r2SCAN+rVV10 gives the reaction P=O + HF → P(F)-OH of one molecule with one P=O bond in PSG with a 1:8 P:Si atomic ratio (modeled as Si32P4O74) (at one 1.46 Å bond picked as typical, with the attacked P bonded to 4 O, and the double bond's O to 1 P, with the molecule beside it, before it reacts) (remark: the glass is a bond-switching model) a Bader charge of the attacked P of 3.80 e, a Bader charge of the double bond's O of -1.48 e, a Bader charge of the molecule's F of -0.81 e and a Bader charge of the transferred H of 0.76 e.